Calculated properties

Crystal	Space group	Case	Method	Remark	Result
rhombohedral Zr3NO	R-3, #148	neutral Zr interstitial, supercell size: 30 atoms, reference: pure elements	HSE	doubtful: it includes the strain energy of another functional's geometry	formation energy 5.26 eV
PtS2Cl2	C2/m	sheet, 4 layers	r²SCAN+D3(BJ)	-	ionization energy 7.10 eV
monoclinic Ag3Cu4	Cm, #8	(010)-oriented surface, thickness t = 4.1 Å	GGA-PBEsol	-	workfunction 4.38 eV
CrRu2	Pnma	(010) surface, 4.0 Å film	vdW-DF2	-	magnetic moment per atom 0.44 μB/atom